TaCl5 adsorbed on hydroxylated monoclinic HfO2(001), with 7.6 bridging OH per nm², coverage 0.95 per nm², intact by r2SCAN+rVV10 => E_def(surface) 2.37 eV, adsorbate deformation energy 3.83 eV, adsorbate-surface interaction energy E_int at the adsorbed geometry -8.49 eV, nonlocal correlation contribution to the adsorption energy (dispersion) -0.73 eV, change in zero-point vibrational energy on adsorption 0.03 eV, maximum adsorbate vibrational wavenumber (harmonic approximation) 381 cm-1
SiH3(NMe2) adsorbed on Co(0001), with a full layer of H in fcc hollows, 1.19 intact molecules per nm² by r2SCAN+rVV10 => E_def(surface) 0.01 eV, adsorbate deformation energy 0.01 eV, adsorbate-surface interaction energy E_int at the adsorbed geometry -0.55 eV, nonlocal correlation contribution to the adsorption energy (dispersion) -0.38 eV
aniline adsorbed on fluorinated monoclinic ZrO2(001), with 7.5 bridging F per nm², 0.93 intact molecules per nm² by r2SCAN+rVV10 => E_def(surface) 0.21 eV, adsorbate deformation energy 0.06 eV, adsorbate-surface interaction energy E_int at the adsorbed geometry -1.80 eV, nonlocal correlation contribution to the adsorption energy (dispersion) -0.42 eV
ZrCl4 adsorbed on the clean Re(0001) surface, 0.95 intact molecules per nm² by r2SCAN+rVV10 => E_def(surface) 0.29 eV, adsorbate deformation energy 2.78 eV, adsorbate-surface interaction energy E_int at the adsorbed geometry -5.94 eV, nonlocal correlation contribution to the adsorption energy (dispersion) -0.90 eV, change in zero-point vibrational energy on adsorption 0.01 eV, maximum adsorbate vibrational wavenumber (harmonic approximation) 302 cm-1
hexafluoroacetylacetone (enol) adsorbed on Si(100)-(2×1), with one NH2 and one H on each dimer, and every NH2 on the same side of the row, coverage 0.85 per nm², intact by r2SCAN+rVV10 (remark: at best metastable, as a reacted form is lower in r2SCAN+rVV10) => E_def(surface) 0.05 eV, adsorbate deformation energy 0.05 eV, adsorbate-surface interaction energy E_int at the adsorbed geometry -0.72 eV, nonlocal correlation contribution to the adsorption energy (dispersion) -0.34 eV
HBr adsorbed on amorphous Si3N4 with 4.3 F and 4.3 NH per nm², coverage 0.86 per nm², intact by r2SCAN+rVV10 (remark: one small patch, and a learned potential made the glass; the surface is metastable, as it has a lower form; at best metastable, as a reacted form is lower in r2SCAN+rVV10) => E_def(surface) 0.03 eV, adsorbate deformation energy 0.05 eV, adsorbate-surface interaction energy E_int at the adsorbed geometry -0.48 eV, nonlocal correlation contribution to the adsorption energy (dispersion) -0.13 eV, change in zero-point vibrational energy on adsorption 0.04 eV, maximum adsorbate vibrational wavenumber (harmonic approximation) 1909 cm-1
CoCp(CO)2 adsorbed on chlorinated rutile TiO2(110), with 2.6 terminal Cl and 2.6 bridging Cl per nm², 0.87 intact molecules per nm² by r2SCAN+rVV10 => E_def(surface) 0.17 eV, adsorbate deformation energy 0.04 eV, adsorbate-surface interaction energy E_int at the adsorbed geometry -1.35 eV, nonlocal correlation contribution to the adsorption energy (dispersion) -0.50 eV
OH adsorbed on the clean Nb(110) surface, 0.81 intact molecules per nm² by r2SCAN+rVV10 => E_def(surface) 0.09 eV, adsorbate deformation energy 0.01 eV, adsorbate-surface interaction energy E_int at the adsorbed geometry -5.30 eV, nonlocal correlation contribution to the adsorption energy (dispersion) -0.13 eV, change in zero-point vibrational energy on adsorption 0.13 eV, maximum adsorbate vibrational wavenumber (harmonic approximation) 3775 cm-1
WF6 adsorbed on Ge(111), with one H on each top Ge atom, coverage 0.80 per nm², intact by r2SCAN+rVV10 (remark: the gap nearly closes, so it's sensitive to the cell and method) => E_def(surface) 0.01 eV, adsorbate deformation energy 0.01 eV, adsorbate-surface interaction energy E_int at the adsorbed geometry -0.27 eV, nonlocal correlation contribution to the adsorption energy (dispersion) -0.18 eV
PH3 on (2×2)-reconstructed GaAs(100) with one H per surface As dimer, 0.78 intact molecules per nm² by r2SCAN+rVV10 => E_def(surface) 0.00 eV, adsorbate deformation energy 0.00 eV, adsorbate-surface interaction energy E_int at the adsorbed geometry -0.30 eV, nonlocal correlation contribution to the adsorption energy (dispersion) -0.16 eV, change in zero-point vibrational energy on adsorption 0.04 eV, maximum adsorbate vibrational wavenumber (harmonic approximation) 2405 cm-1
SiH3(NiPr2) adsorbed on Si0.5Ge0.5(100)-(2×1), with one Cl on each dimer atom, coverage 0.82 per nm², intact by r2SCAN+rVV10 (remark: one random arrangement of the alloy; at best metastable, as a reacted form is lower in r2SCAN+rVV10) => E_def(surface) 0.00 eV, adsorbate deformation energy 0.00 eV, adsorbate-surface interaction energy E_int at the adsorbed geometry -0.42 eV, nonlocal correlation contribution to the adsorption energy (dispersion) -0.32 eV
EtSH adsorbed on bare α-Al2O3(1-102), 0.82 intact molecules per nm² by r2SCAN+rVV10 (remark: at best metastable, as a reacted form is lower in r2SCAN+rVV10) => E_def(surface) 0.28 eV, adsorbate deformation energy 0.10 eV, adsorbate-surface interaction energy E_int at the adsorbed geometry -1.69 eV, nonlocal correlation contribution to the adsorption energy (dispersion) -0.34 eV
clean GaN(10-10) with adsorbed NF3, 1.01 intact molecules per nm² by r2SCAN+rVV10 (remark: at best metastable, as a reacted form is lower in r2SCAN+rVV10) => E_def(surface) 0.01 eV, adsorbate deformation energy 0.02 eV, adsorbate-surface interaction energy E_int at the adsorbed geometry -0.44 eV, nonlocal correlation contribution to the adsorption energy (dispersion) -0.19 eV, change in zero-point vibrational energy on adsorption 0.03 eV, maximum adsorbate vibrational wavenumber (harmonic approximation) 1066 cm-1
ZrCp(NMe2)3 adsorbed on fluorinated β-Ga2O3(010), with 2.9 terminal F and 8.7 bridging F per nm², 0.73 intact molecules per nm² by r2SCAN+rVV10 (remark: the surface is metastable, as it has a lower form; a bond of the surface opens) => E_def(surface) 2.80 eV, adsorbate deformation energy 2.18 eV, adsorbate-surface interaction energy E_int at the adsorbed geometry -8.45 eV, nonlocal correlation contribution to the adsorption energy (dispersion) -1.01 eV
SiMe3(NHSiMe3) adsorbed on hydroxylated hexagonal La2O3(0001), with 10.0 OH per nm², coverage 0.83 per nm², intact by r2SCAN+rVV10 (remark: one of several forms of this termination; the surface is metastable, as it has a lower form; a bond of the surface opens) => E_def(surface) 0.15 eV, adsorbate deformation energy 0.07 eV, adsorbate-surface interaction energy E_int at the adsorbed geometry -1.25 eV, nonlocal correlation contribution to the adsorption energy (dispersion) -0.60 eV
SiMe3Cl adsorbed on AlN(10-10), with one OH on each top Al and one H on each top N, 1.08 intact molecules per nm² by r2SCAN+rVV10 (remark: the surface is metastable, as it has a lower form) => E_def(surface) 0.06 eV, adsorbate deformation energy 0.01 eV, adsorbate-surface interaction energy E_int at the adsorbed geometry -0.55 eV, nonlocal correlation contribution to the adsorption energy (dispersion) -0.31 eV
propan-2-ol on the clean palladium (111) surface, 0.95 intact molecules per nm² by r2SCAN+rVV10 => E_def(surface) 0.01 eV, adsorbate deformation energy 0.03 eV, adsorbate-surface interaction energy E_int at the adsorbed geometry -0.99 eV, nonlocal correlation contribution to the adsorption energy (dispersion) -0.40 eV
RuO4 adsorbed on hydroxylated bixbyite In2O3(111), with 3.4 bridging OH per nm², coverage 0.56 per nm², intact by r2SCAN+rVV10 => E_def(surface) 0.10 eV, adsorbate deformation energy 0.36 eV, adsorbate-surface interaction energy E_int at the adsorbed geometry -1.56 eV, nonlocal correlation contribution to the adsorption energy (dispersion) -0.38 eV, change in zero-point vibrational energy on adsorption 0.02 eV, maximum adsorbate vibrational wavenumber (harmonic approximation) 943 cm-1
CF4 on the clean Ti-terminated TiN(111) surface, 1.08 intact molecules per nm² by r2SCAN+rVV10 (remark: the slab's magnetism is unchecked; the slab's magnetism is probably much exaggerated) => E_def(surface) 0.00 eV, adsorbate deformation energy 0.00 eV, adsorbate-surface interaction energy E_int at the adsorbed geometry -0.16 eV, nonlocal correlation contribution to the adsorption energy (dispersion) -0.13 eV, change in zero-point vibrational energy on adsorption 0.00 eV, maximum adsorbate vibrational wavenumber (harmonic approximation) 1244 cm-1
RuCp2 adsorbed on hydroxylated MgO(111), with 13.1 bridging OH per nm², coverage 1.09 per nm², intact by r2SCAN+rVV10 => E_def(surface) 0.06 eV, adsorbate deformation energy 0.00 eV, adsorbate-surface interaction energy E_int at the adsorbed geometry -0.67 eV, nonlocal correlation contribution to the adsorption energy (dispersion) -0.42 eV
WCl5 adsorbed on the clean Ta(110) surface, 0.81 intact molecules per nm² by r2SCAN+rVV10 (remark: at best metastable, as a reacted form is lower in r2SCAN+rVV10) => E_def(surface) 0.41 eV, adsorbate deformation energy 3.26 eV, adsorbate-surface interaction energy E_int at the adsorbed geometry -11.61 eV, nonlocal correlation contribution to the adsorption energy (dispersion) -0.95 eV, change in zero-point vibrational energy on adsorption 0.01 eV, maximum adsorbate vibrational wavenumber (harmonic approximation) 332 cm-1
PH3 adsorbed on α-quartz SiO2(10-10) with 7.6 vicinal silanol groups per square nanometre, 0.76 intact molecules per nm² by r2SCAN+rVV10 => E_def(surface) 0.12 eV, adsorbate deformation energy 0.02 eV, adsorbate-surface interaction energy E_int at the adsorbed geometry -0.46 eV, nonlocal correlation contribution to the adsorption energy (dispersion) -0.13 eV, change in zero-point vibrational energy on adsorption 0.05 eV, maximum adsorbate vibrational wavenumber (harmonic approximation) 2448 cm-1
CF2 adsorbed on bare NiO(100), coverage 0.73 per nm², intact by r2SCAN+rVV10 (remark: no Hubbard U) => E_def(surface) 0.77 eV, adsorbate deformation energy 0.36 eV, adsorbate-surface interaction energy E_int at the adsorbed geometry -2.97 eV, nonlocal correlation contribution to the adsorption energy (dispersion) -0.22 eV, change in zero-point vibrational energy on adsorption 0.09 eV, maximum adsorbate vibrational wavenumber (harmonic approximation) 1015 cm-1